According to r2SCAN+rVV10, an S atom (bonded to H and C, and to Ti of the surface; donating an H bond to O) of intact adsorbed EtSH on chlorinated rutile TiO2(110), with 2.6 terminal Cl and 2.6 bridging Cl per nm² (coverage 0.87 × 10¹⁴ cm⁻²) has a bond length S-H of 1.35 Å, a bond length S-C of 1.82 Å, a bond length S-Ti (to the surface) of 2.66 Å, a hydrogen-bond length from H to its acceptor (donated to O) of 2.29 Å and a height above the adsorbate-free surface's top heavy atom of 0.1 Å.

At the rev-vdW-DF2 level, the reaction SiH* → H* + Si* on Si-terminated Mo3Si(110) precovered with 14.8 Si per nm² (surface cell area 1.35 nm²) (remark: not checked against measurements; an adsorbed state may be short-lived; the surface itself rearranges; the layer has a lower arrangement that the search missed) shows a reaction energy (each species adsorbed separately) of -0.06 eV.